r2SCAN+rVV10, from the optical spectrum predicts that hexagonal ScCuGe (P-62m) has a free-carrier plasma frequency ω_p of 1.89 eV. r2SCAN, from the optical spectrum gives hexagonal LuMg2B6 (P6/mmm) a free-carrier plasma frequency ω_p of 4.15 eV.